orthorhombic Bi2TeO6 (space group Ccce, No. 68), lattice fixed to that of Bi2SeO6; GW (G₀W₀@HSE06); calculated Eg: 3.0 eV
orthorhombic TiSn3O8 (space group C222, No. 21); CAM-B3LYP; calculated Eg: 7.5 eV
Sr2Se3 (space group I41md); mBJ; calculated Eg: 1.1 eV
monoclinic InAlS3 (space group C2/m, No. 12); rVV10; calculated Eg: 1.1 eV
orthorhombic Sr2OI2 (space group Ibam, No. 72); LDA; calculated Eg: 3.0 eV
trigonal PdAuSb2 (space group P-3m1, No. 164); LDA; calculated Eg: 0.0 eV
BaMg2O3 (space group Immm); HSE06; calculated Eg: 4.7 eV
orthorhombic VNiSi (space group Imma, No. 74), lattice fixed to that of NbNiSi; PBEsol; calculated Eg: 0.0 eV